First-principles data

Within BEEF-vdW, the (112̄0) surface plane of Mg₃N₂ [R3̄c] (5.4 Å thick layer) (remark: doubtful: it includes the strain energy of another functional's geometry) is found to have a surface energy of 1.53 J m-2.

The (100) surface plane of Ag₂Te₂Se [C2/m] (6.9 Å thick layer) was studied in PET-OMat-S (machine-learned potential), where its surface energy equals 0.34 J m-2.